At the DFT (PBEsol) level, Si substituting for Co at the coincidence interface of B20 CoSi(001) with Ti-terminated TiN(111) (one antisite atom per 1.15 nm², matched at 6:15 surface cells, rotated by 0°, TiN strained by 1.5% and -2.4%) (remark: the same calculation in r2SCAN missed its lab check; an idealized interface, with no sites tried inside the TiN; the interface was relaxed in a higher electronic state; the conductor would break within itself first) shows a Rice–Wang ΔW_sep per antisite atom, antisite on the TiN fracture surface (negative = embrittling) of -0.44 eV.
According to DFT (PBEsol), Al at the Sc site in the (111)-oriented Al3Sc/TiN coincidence-lattice interface with Ti-terminated TiN (0.87 nm² per antisite atom, 1:4 surface unit cells, rotation angle 0°, misfit strains of -3.4% and -3.4% taken up by TiN) (remark: the same calculation in r2SCAN missed its lab check; an idealized interface, with no sites tried inside the TiN; the conductor would break within itself first) has a Rice–Wang ΔW_sep per antisite atom, antisite on the Al3Sc fracture surface (negative = embrittling) of 0.67 eV.
At the DFT (PBEsol) level, MnP-type NiSi with Si substituted on Ni sites at the (011) twin boundary (areal concentration: one antisite defect in every 0.66 nm²) (remark: not checked against measurements) shows a Rice-Wang strengthening energy per antisite atom (positive = strengthening, negative = embrittling), antisite atom at its most stable site on either fracture surface of -1.35 eV.
At the DFT (r2SCAN) level, C11b WSi2 with Si substituted on W sites at the (112)[1-10] symmetric tilt grain boundary (areal concentration: one antisite defect in every 0.82 nm²) (remark: not checked against measurements) shows a Rice-Wang strengthening energy per antisite atom (positive = strengthening, negative = embrittling), antisite atom at its most stable site on either fracture surface of -1.57 eV, a change in the work of separation per unit area for an antisite atom at its lowest-energy site on either of the two fracture surfaces of -0.31 J/m^2 and a ΔE_seg (free surface) for an antisite atom moving from a bulk WSi2 substitutional site to its lowest-energy site on either fracture surface, negative if bound of -4.46 eV.